Relaxed structures from a DFT study of the reaction HCHO* → CH2* + O* on Mo(110) precovered with 8.9 Cl per nm²

They can include metastable forms and reference structures, such as a clean host or a free molecule. Learned potentials proposed many of the starting structures, and made any amorphous part.

A slab (Cl10Mo64), relaxed in rev-vdW-DF2 with the first 32 atoms held:
74
Lattice="10.9074 0 0 -3.6358 10.2836 0 0 0 22.5" pbc="T T F"
Mo 0 0 6
Mo 2.727 0 6
Mo 5.454 0 6
Mo 8.181 0 6
Mo -0.909 2.571 6
Mo 1.818 2.571 6
Mo 4.545 2.571 6
Mo 7.272 2.571 6
Mo -1.818 5.142 6
Mo 0.909 5.142 6
Mo 3.636 5.142 6
Mo 6.363 5.142 6
Mo -2.727 7.713 6
Mo 0 7.713 6
Mo 2.727 7.713 6
Mo 5.454 7.713 6
Mo 0.909 1.285 8.226
Mo 3.636 1.285 8.226
Mo 6.363 1.285 8.226
Mo 9.089 1.285 8.226
Mo 0 3.856 8.226
Mo 2.727 3.856 8.226
Mo 5.454 3.856 8.226
Mo 8.181 3.856 8.226
Mo -0.909 6.427 8.226
Mo 1.818 6.427 8.226
Mo 4.545 6.427 8.226
Mo 7.272 6.427 8.226
Mo -1.818 8.998 8.226
Mo 0.909 8.998 8.226
Mo 3.636 8.998 8.226
Mo 6.363 8.998 8.226
Mo 7.264 2.577 10.357
Mo -1.808 5.142 10.434
Mo -2.704 7.711 10.439
Mo 0.017 7.701 10.361
Mo -0.899 10.263 10.44
Mo 1.822 10.274 10.435
Mo 8.166 0.016 10.502
Mo 10.875 0.023 10.494
Mo 1.805 2.582 10.503
Mo 4.534 2.555 10.469
Mo 9.979 2.58 10.502
Mo 0.897 5.132 10.469
Mo 3.641 5.138 10.533
Mo 6.373 5.157 10.469
Mo 2.732 7.727 10.469
Mo 5.44 7.721 10.503
Mo 6.502 1.418 12.53
Mo 8.101 3.681 12.53
Mo -0.841 6.578 12.549
Mo 0.79 8.883 12.549
Mo 1.011 1.21 12.591
Mo 6.469 8.927 12.591
Mo 3.68 1.297 12.651
Mo 2.709 3.846 12.656
Mo 5.388 3.902 12.73
Mo 1.828 6.421 12.66
Mo 4.549 6.447 12.656
Mo 7.277 6.384 12.65
Mo -1.922 9.072 12.661
Mo -0.076 3.911 12.754
Mo 3.559 9.053 12.755
Mo 9.14 1.249 12.91
Cl -1.782 5.13 14.348
Cl 1.84 10.255 14.347
Cl -0.04 2.019 14.639
Cl 7.607 2.334 14.64
Cl 3.966 2.851 14.62
Cl 1.446 4.798 14.611
Cl 5.906 5.595 14.619
Cl 3.231 7.32 14.611
Cl -0.697 8.206 14.61
Cl 5.354 9.647 14.639
